Computed values

r2SCAN+rVV10 predicts that W(NtBu)2(NMe2)2 adsorbed on chlorinated rutile TiO2(110), with 2.6 terminal Cl and 2.6 bridging Cl per nm² (coverage 0.44 per nm², intact) (remark: not checked against measurements; the gap nearly closes, so it's sensitive to the cell and method; depends on the slab's thickness) has an energy of adsorption, negative when adsorption is favorable of -1.29 eV.
r2SCAN ΔSCF on r2SCAN+rVV10 geometries gives a Cl atom (in Cl3Zr; bonded to Zr, and to 2 Zn of the surface) of reacted ZrCl4 (split into Cl3F2Zr (with F2 from the slab, on O and Zn) and Cl (on Zn)) on wurtzite ZnO(10-10) face after fluorination to 11.9 F atoms per nm² (coverage 0.75 per nm²) (remark: not checked against measurements; the surface is metastable, as it has a lower form; other products may be lower) a Cl 2p3/2 binding energy minus that of Cl bonded to Zr in gaseous ZrCl4 of -0.14 eV, a ΔBE_initial(Cl 2p3/2) vs. Cl bonded to Zr in ZrCl4(g) of 1.08 eV and a final-state term of ΔBE(Cl 2p3/2) vs. gas-phase ZrCl4 (reference Cl bonded to Zr) of -1.22 eV.
r2SCAN ΔSCF on r2SCAN+rVV10 geometries predicts that a C atom (bonded to 2 H, C and Ga; one of 3 alike) of intact adsorbed GaEt3 on Si(100)-(2×1) with one NH2 and one H coadsorbed on each dimer in a non-alternating arrangement along the row (coverage 0.85 per nm²) (remark: not checked against measurements) has a C 1s core-level shift vs. C bonded to 2 H, C and Ga in gas-phase GaEt3 of -2.06 eV, an initial-state contribution to the C 1s core-level shift relative to C bonded to 2 H, C and Ga in gas-phase GaEt3 of -0.80 eV and a final-state (screening) part of the C 1s shift (relative to C bonded to 2 H, C and Ga in gaseous GaEt3) of -1.26 eV.
harmonic transition-state theory on RPBE//rev-vdW-DF2 predicts that the HCHO* → HCO* + H* step on an Ir(111) slab with 2.5 Me-amd per nm² already adsorbed (1.61 nm² cell, Me-amd: N,N'-dimethylacetamidinate) has a log₁₀ of the forward rate constant kf (s⁻¹) at 200 °C of 11.9, a log₁₀ of the forward rate constant kf (s⁻¹) at 300 °C of 12.0, a log₁₀ of the forward rate constant kf (s⁻¹) at 400 °C of 12.1 and a 300 °C reverse rate constant per site at unit coverages, log10(k/s⁻¹) of 6.2.
r2SCAN meta-GGA predicts that an O atom (bonded to 2 Ga and 1 Zn at 1.84 to 2.10 Å) in amorphous In-Ga-Zn-O (In:Ga:Zn = 1:3:2) (defect-free, quenched sample 8) (remark: such values missed their lab check; a learned potential made the glass) has an oxygen-17 quadrupolar coupling C_Q of 3.40 MHz and an EFG asymmetry parameter η of 0.49.
r2SCAN + one-dimensional multiphonon theory with HSE06 coupling predicts that a Si_N-Al_Si pair in β-silicon nitride (No. 176) (on the N site with 3 Si neighbours at a mean 1.74 Å, net spin 0 μB at charge 0 and 1 μB at charge -1, in a metastable form at charge 0) (remark: one charge is never the lowest (negative U); the pair isn't bound at some charges; other routes probably dominate; depends on where the coupling is taken; such values missed their lab check badly, and real capture can be far faster) has a hole trapping cross-section at 300 K, direct multiphonon mechanism, trap charge -1 before capture of 1.1e-17 cm².
r2SCAN meta-GGA predicts that non-polar orthorhombic (Pbcn) Hf0.5Zr0.5O2 with Y on 6.25% of the cation sites and W on 3.12% of the cation sites (stress-free, one quasi-random Zr15Hf14Y2WO64 cell) (remark: not checked against measurements) has an E − E_Pca2_1 of 41.4 meV per formula unit.
r2SCAN meta-GGA gives a Ga atom (bonded to 4 O; 3.90 Å from the defect) at an O vacancy holding one H (charge -1; as H on metal; the missing O was bonded to 3 Ga; nearest metals Ga at 1.5 Å, Ga at 1.5 Å, Ga at 1.8 Å, Ga at 3.3 Å and Ga at 3.5 Å) in amorphous oxide of Ga and Zn in the atomic ratio 5:1 (remark: such values missed their lab check; a learned potential made the glass; metals trap two of the electrons) a ⁷¹Ga quadrupole coupling C_Q (eQV_zz/h) of -13.0 MHz and an EFG asymmetry parameter η of 0.55.
RPBE//rev-vdW-DF2 predicts that the surface dissociation step Al(C2H5)3F* + * → Al(C2H5)3* + F* on Al/Ru-terminated RuAl(110) (remark: a bond is so stretched that an adsorbate may be little more than its pieces) has a transition-state energy relative to the adsorbed reactant of 0.21 eV.
r2SCAN+rVV10 predicts that Sn-substituted perovskite SrZrO3 (6 Sn on Zr sites per 8 formula units) (one quasi-random cell, stress-free, space group P21/m, pseudocubic axes a ≤ b ≤ c) (remark: not checked against measurements) has a lattice parameter a of 4.053 angstrom, a b lattice parameter of 4.054 angstrom, a c-axis lattice constant of 4.054 angstrom, a volume per formula unit of 66.63 Å3, a mean bridging-anion bond angle between neighbouring octahedra of 157.9 ° and a largest deviation of α, β or γ from 90° of 0.1 °.
RPBE on r2SCAN geometries gives the point defect In_O in iridium oxide (No. 136) (remark: not checked against measurements) a solution energy of In relative to bulk In and O2 of 5.52 eV.
r2SCAN meta-GGA predicts that the point defect O_N in sinoite (disilicon dinitride oxide) (net spin 0 μB at charge +1 and 1 μB at charge 0) (remark: one charge is never the lowest (negative U); such values missed their lab check) has a reorganisation energy λ for q = +1, starting at the q = 0 equilibrium geometry of 2.91 eV.
r2SCAN+rVV10 gives the reaction Si-O + HCl → Si-Cl + H-O of one molecule with one Si-O bond in x = 1.75 composition of a-SiOₓ modeled by Si40O70 (at one 1.62 Å bond picked as typical, with the attacked Si bonded to 4 O, and the leaving O to 2 Si at an angle of 127° to the bond, in the product) (remark: the glass is a bond-switching model) a distance between the attacked Si and the leaving O of 2.70 angstrom, a Si(attacked)–Cl(molecule) distance of 2.03 angstrom, an interatomic distance between the reacting molecule's Cl and the migrating H of 3.39 angstrom and a distance between the leaving-group oxygen and the transferring hydrogen of 0.97 angstrom.
HISS predicts that a N_i-Ti_Hf pair in monoclinic hafnium oxide (net spin 0 μB at charge -1 and 1 μB at charge -2, in a metastable form at charge -2) (remark: one charge is never the lowest (negative U); such values missed their lab check) has an Eem for electron capture at q = -1 (vertical, if radiative) of 0.99 eV and a vertical photoionization energy for electron emission from charge state -2 of 3.33 eV.
r2SCAN + a Boltzmann size-effect model gives CaAu2 (No. 74) ((101) top surface, current along [11-1], single crystal with fully diffuse surfaces) (remark: not checked against measurements; its bulk resistivity comes from a calculation that missed its lab check) a line resistivity at 295 K (5 nm CD, aspect ratio 1) of 51.1 μΩ-cm, a line resistivity at 295 K (10 nm CD, aspect ratio 1) of 32.0 μΩ-cm and a line resistivity at 295 K (20 nm CD, aspect ratio 1) of 22.5 μΩ-cm.
r2SCAN meta-GGA gives an interfacial N dangling bond backed by two Ga and one Al, with H added, in Si3N4 on the polar faces of Al0.25Ga0.75N (1.1 Å into the Al0.25Ga0.75N from interface 2, the N face, (000-1), of Al0.25Ga0.75N against Si3N4) (remark: one site in one model; a lower structure may be missing; not checked against measurements) a binding energy of H relative to a free H atom (positive if bound), charge state 0 before and after binding of 4.81 eV, a hydrogen binding energy referenced to the free atom (Fermi energy at the Al0.25Ga0.75N valence-band maximum, positive if favourable) of 4.81 eV, a binding energy relative to an isolated H atom with the Fermi level at midgap of Al0.25Ga0.75N (positive = bound) of 4.38 eV and a binding energy with respect to free atomic hydrogen for a Fermi level at the Al0.25Ga0.75N conduction-band edge (positive means favourable) of 2.93 eV.
PBE0-D3(BJ)//ωB97X-D3(BJ) gives the reactant complex of the gas-phase ligand exchange WH2Cl4 + BH3 → WH3Cl3 + BH2Cl (singlet) (remark: not checked against measurements) a 298 K enthalpy referenced to the isolated reactants of -100.3 kJ mol⁻¹.
HSE06 hybrid DFT gives an interfacial N dangling bond backed by two Si and one Ga, with F added, in Si3N4 on the polar faces of GaN (1.3 Å into the amorphous Si3N4 from interface 1, the Ga face, (0001), of GaN against Si3N4) (remark: one site in one model; a lower structure may be missing; the passivant doesn't stay bonded at the defect; the defect moves or rebonds away from this site; this method missed its lab check) an Et − Ev (-1/-2), GaN of 1.36 eV.
DFT (PBEsol) predicts that a single Pd adatom at a close-packed step of Rh(100) has a nearest-neighbour distance to Rh at the foot of the step of 2.59 angstrom, a Bader partial charge at the base of the step of -0.07 e and a Hirshfeld local magnetic moment magnitude at the bottom of the step of 0.00 μ_B.
DD-PBE0 on HSE06 geometries predicts that P on Ge's site next to interstitial O in zinc-blende SiGe (F-43m) (an ordered alloy, charge 0, spin 1/2, about Cs symmetry) (remark: this charge is never the stable one; probably depends on the cell's size; sensitive to the k-mesh) has a N↑ − N↓ summed over all Ge atoms of 0.28 electrons, a N↑ − N↓ summed over all O atoms of 0.02 electrons, a N↑ − N↓ summed over all P atoms of 0.10 electrons and a N↑ − N↓ summed over all Si atoms of 0.59 electrons.
r2SCAN meta-GGA predicts that an O atom (bonded to 4 In; 3.18 Å from the defect) at an O vacancy holding one H (charge +1; as H on metal; the missing O was bonded to 1 In and 2 Zn; nearest metals Zn at 1.8 Å, Zn at 1.9 Å, In at 2.0 Å, In at 3.2 Å and In at 3.7 Å) in amorphous oxide of In and Zn in the atomic ratio 5:1 (remark: such values missed their lab check; a learned potential made the glass) has an oxygen-17 quadrupolar coupling C_Q of -2.03 MHz and an EFG asymmetry parameter η of 0.61.
HSE06 hybrid DFT gives Sr on La's site next to a vacancy of O in hexagonal La2O3 (P-3m1) (in its lowest form at each charge) (remark: its two charges lie on unlike sites or axes; not checked against measurements) a (+1/0) level relative to the valence band maximum of 3.87 eV, a dε(+1/0)/dP, referenced to the VBM of 26 meV/GPa and a shift per unit pressure of the (+1/0) trap depth measured from the conduction band edge, EC − ET of -21 meV/GPa.
HSE06 ΔSCF predicts that an added In atom (bonded to 4 O at 2.01 to 2.09 Å; 0.9 Å into the amorphous Al2O3 from the interface) at In on Al's site (charge 0; 0.9 Å into the amorphous Al2O3 from the interface) in a stack of a-Al2O3 on a-InGaZn4O7 (remark: atoms' shifts narrowly missed their lab check; one small model of the interface; includes this model's interface dipole) has an In 3d core-level shift with respect to the mean binding energy in the interior of a-InGaZn4O7 without the defect of 0.13 eV.
HSE06 on r2SCAN geometries gives aluminum nitride (No. 216) (in shear on (111) along [1-10], other stresses relaxed) (remark: on a coarse k-mesh that may miss the band edges) a band gap at the r2SCAN maximum stress of 4.17 eV.